Calculated properties

Within ωB97M-V//r²SCAN+rVV10, the etch step (*Si)SiCl3 + HCl(g) → *SiH + SiCl4(g) (HCl breaking the last Si-Si back bond; once the site has reacted with 2 HCl) on Si(111) with one Cl on each top Si atom (surface unit cell of 1.15 nm²) (remark: not checked against measurements; includes the strain of a crowded layer) is found to have a pre-reaction adsorption energy, negative for a bound state of -0.16 eV and an overall reaction energy, separated reactants to separated products of -2.64 eV.
the aqueous-phase reaction of OH⁻ with SiH₂(OH)-SiH₂OH (Si cluster model) that breaks the Si-Si bond (1 M etchant, 3 more waters treated explicitly, associative channel) was studied in ωB97M-V/C-PCM//B3LYP-D4 (remark: this method missed its lab check; the change with temperature is unreliable), where its log₁₀(k_TST/s⁻¹) per bond (80 °C, [etchant] = 1 M) equals 6.8.
Within ωB97X-D3(BJ), gaseous Sn(NH2)⁻ (triplet, anion of: amidotin) is found to have a vibrational wavenumber in the harmonic approximation (mode 1 out of 6, lowest first) of 456 cm-1, a vibrational wavenumber in the harmonic approximation (mode 2 out of 6, lowest first) of 544 cm-1, a vibrational wavenumber in the harmonic approximation (mode 3 out of 6, lowest first) of 688 cm-1, a vibrational wavenumber in the harmonic approximation (mode 4 out of 6, lowest first) of 1553 cm-1, a vibrational wavenumber in the harmonic approximation (mode 5 out of 6, lowest first) of 3495 cm-1 and a vibrational wavenumber in the harmonic approximation (mode 6 out of 6, lowest first) of 3583 cm-1.
Within HSE06 on r²SCAN geometries, an In atom (bonded to 5 O; to 6 O without the defect; 2.26 Å from the defect) at an O vacancy (charge +2; the missing O was bonded to 3 In; nearest metals In at 2.3 Å, In at 2.4 Å, In at 2.5 Å, In at 2.8 Å and Ga at 3.7 Å) in amorphous oxide of In and Ga in the atomic ratio 3:1 (remark: such values missed their lab check, which had only other elements; a learned potential made the glass) is found to have an indium-115 quadrupolar coupling C_Q of 263 MHz.
Within r2SCAN meta-GGA, MgO [Fm3̄m, #225] (sheared along [100] on (001), cell otherwise free to relax) is found to have an E_strain at shear strain γ = 1.4% of 0.9 meV/atom, an E_strain at shear strain γ = 3.5% of 5.6 meV/atom, an E_strain at shear strain γ = 7% of 22.4 meV/atom, an E_strain at shear strain γ = 10.5% of 50.1 meV/atom, an E_strain at shear strain γ = 14% of 88.2 meV/atom and an E_strain at shear strain γ = 17.5% of 135.8 meV/atom.
Within r²SCAN-D4//ωB97X-D3(BJ), the gas-phase dissociative electron attachment e⁻ + Mo(MeCp)2 → Mo(MeCp) + MeCp⁻ (remark: not checked against measurements) is found to have a thermodynamic energy threshold E_thr at 0 K of 3.65 eV.
the NH₃/TiN(100) adsorption system with a bare substrate (molecular adsorption, coverage 0.86 nm⁻²) was studied in RPBE, where its shortest N-Ti bond length between adsorbate and surface equals 2.38 Å.
Within harmonic transition-state theory on rev-vdW-DF2, the elementary step MoN(CO)₃* → Mo(CO)₃* + N* over Mo/N-terminated β-Mo₂N(001) (remark: this method missed its lab check on barriers) is found to have a log10 of the rate constant of the forward reaction in s⁻¹ at 200 °C of 8.4, a log10 of the rate constant of the forward reaction in s⁻¹ at 300 °C of 9.3, a log10 of the rate constant of the forward reaction in s⁻¹ at 400 °C of 9.9 and a common logarithm of the rate constant of the back reaction in s⁻¹ per site, at 300 °C and unit coverages of 7.5.
amorphous TaC (without spin) was studied in r2SCAN meta-GGA (remark: not checked against measurements; a learned potential made the glass), where its ρ_m equals 13.17 g/cm3 and its density of states at the Fermi level equals 0.29 states/(eV atom).
a single gas-phase pair of neutral Si and Re atoms (lowest state found, referenced to the free atoms) was studied in scalar-relativistic r²SCAN (remark: not checked against measurements; lacks spin-orbit coupling, which matters here), where its interaction potential at an internuclear distance of 0.9 Å equals 185.7 eV, its interaction potential at an internuclear distance of 1 Å equals 116.4 eV, its interaction potential at an internuclear distance of 1.1 Å equals 73.46 eV, its interaction potential at an internuclear distance of 1.2 Å equals 46.79 eV, its interaction potential at an internuclear distance of 1.3 Å equals 29.48 eV and its interaction potential at an internuclear distance of 1.4 Å equals 17.97 eV.
A W substitutional on Hf in monoclinic HfO₂ [P2₁/c, #14] (defect charge +2, conc. 1E20 cm-3, w/o free-carrier scattering, directional avg.) was studied in r²SCAN + T-matrix and Boltzmann transport (remark: this method missed its lab check on dopants that give free carriers; the change in the bonds probably reaches beyond the atoms calculated; the host's anharmonic force constants fit less well than usual), where its lattice thermal conductivity at room temperature with defect scattering from the mass difference only equals 13.0 W/(m·K).
Within ωB97M-V/SMD//B3LYP-D4, the aqueous cleavage of the Si-Si bond of Si(OH)3-SiH3 (a cluster model of silicon) by F⁻ (1 further explicit water, etchant at 1 mol/L, associative path) (remark: this method missed its lab check; the change with temperature is unreliable; with so few waters the separated reactants lie too high, so the etchant seems too reactive) is found to have a Gibbs free energy barrier at 80 °C (largest rise from the reactants or any preceding minimum) of 16.4 kJ/mol and a log₁₀(k_TST/s⁻¹) per bond (80 °C, [etchant] = 1 M) of 10.4.
the gas-phase dissociative electron attachment e⁻ + SnMe3(NMe2) → SnMe3 + NMe2⁻ was studied in r²SCAN-D4//ωB97X-D3(BJ) (remark: not checked against measurements), where its thermodynamic energy threshold E_thr at 0 K equals 2.02 eV.
Within harmonic transition-state theory on r²SCAN+rVV10//rev-vdW-DF2, *(CH₃)₃CNH → *(CH₃)₃CN + *H over W(110) (remark: the same calculation in rev-vdW-DF2 missed its lab check on barriers) is found to have a log10 of the rate constant of the forward reaction in s⁻¹ at 200 °C of 12.0, a log10 of the rate constant of the forward reaction in s⁻¹ at 300 °C of 12.2, a log10 of the rate constant of the forward reaction in s⁻¹ at 400 °C of 12.4 and a common logarithm of the rate constant of the back reaction in s⁻¹ per site, at 300 °C and unit coverages of -1.3.
Within HISS, a Si vacancy near the SiO₂/4H-SiC interface, with SiO₂ on both polar faces (site bound to 4 C in 4H-SiC, 3.8 Å from interface 2, where its (0001̄) carbon face meets SiO₂) (remark: one site in one model; the defect moves or rebonds away from this site; the same calculation in HSE06 missed its lab check) is found to have a U_eff (q = +1) of 0.80 eV, a U_eff (q = 0) of -0.14 eV and a U_eff (q = -1) of 0.79 eV.
lone Ga atom on a substrate-free pristine 1H-TaS₂ single layer was studied in RPBE on rev-vdW-DF2 geometries (remark: the same calculation in r2SCAN+rVV10 missed its lab check), where its E_ads at the most favorable site, referenced to the isolated atom, positive for binding equals 2.68 eV and its penetration transition-state energy vs. free atom equals 2.06 eV.
Within PBEsol on r²SCAN geometries, solute Ru atoms in Ta₂N [P3̄1m, #162] (chemical potentials bounded by the elemental phases or spontaneous vacancy formation, competing compounds not considered) (remark: the same calculation in r2SCAN missed its lab check) is found to have an equilibrium E_a for Ta-vacancy-assisted diffusion from the ground-state site, Ta-rich of 5.61 eV and an activation energy for Ta-vacancy-mediated diffusion at equilibrium under N-rich conditions, referenced to the most stable site of 4.03 eV.
the gas-phase ion-pair formation e⁻ + BHMe2 → BMe2⁺ + H⁻ + e⁻ was studied in r²SCAN-D4//ωB97X-D3(BJ) (remark: not checked against measurements), where its thermodynamic energy threshold E_thr at 0 K equals 9.62 eV.
the gas-phase dissociation IrCp(NMe3)⁻ (rearranged) → Ir(NMe3)⁻ (as loosely held pieces) + Cp was studied in ωB97M-V//ωB97X-D3(BJ) (remark: not checked against measurements), where its dissociation energy at 0 K equals 3.12 eV.
gaseous Ga(thd)3 (thd: 2,2,6,6-tetramethyl-3,5-heptanedionato) was studied in PBE0-D3(BJ), where its shortest Ga-O distance, centre to ligand equals 1.940 Å, its longest gallium-oxygen distance from centre to ligand equals 1.965 Å, its IAO partial charge of the central Ga atom equals 1.17 e and its QTAIM charge on the central Ga equals 2.09 e.
A P substitutional on O in bixbyite In₂O₃ [Ia3̄, #206] (q = +5, P relaxed into a vacancy–P_i-like complex, phonon–electron scattering omitted, n_def = 1 × 10^20 cm^-3) was studied in r²SCAN + T-matrix and Boltzmann transport (remark: this method missed its lab check on dopants that give free carriers; the defect's scattering is probably a little low; may not be converged in the phonon mesh; rough, as an atom is too loosely held to be harmonic), where its phonon thermal conductivity k_ph at room temperature for a Casimir length of 20 nm equals 2.70 W/(m·K), its phonon thermal conductivity k_ph at room temperature for a Casimir length of 100 nm equals 3.43 W/(m·K) and its phonon thermal conductivity k_ph at room temperature for a Casimir length of 1000 nm equals 4.27 W/(m·K).
LiNbO₃ [R3c, #161] (LiNbO₃ structure, sheared on the (0001) plane in the [1̄100] direction, all other stresses zero) was studied in r2SCAN meta-GGA, where its length of the most stretched Li–O bond at 0% shear strain equals 2.049 Å, its length of the most stretched Li–O bond at 1.4% shear strain equals 2.063 Å, its length of the most stretched Li–O bond at 3.5% shear strain equals 2.083 Å, its length of the most stretched Li–O bond at 7% shear strain equals 2.131 Å, its length of the most stretched Li–O bond at 10.5% shear strain equals 2.191 Å and its length of the most stretched Li–O bond at 14% shear strain equals 2.261 Å.
Ir(111) with adsorbed CNH was studied in rev-vdW-DF2 (remark: this method missed its lab check), where its formation energy w.r.t. CH₄(g) + NH₃(g) + H₂(g) equals 1.47 eV.
Within transition-state theory on r²SCAN+rVV10, bis(ethylcyclopentadienyl)ruthenium adsorbed on a full inhibitor layer of hexanethiol (bound by HexSH → C6H13S* + ½ H2; 5.7 per nm²), less one molecule per cell, on pristine Ru(0001) (supercell area 1.57 nm², p_gas = 10 Pa) (remark: not checked against measurements; with estimated vibrations) is found to have a log₁₀ of the equilibrium fractional surface coverage of the undissociated molecule at 250 °C, reactions excluded of -9.8.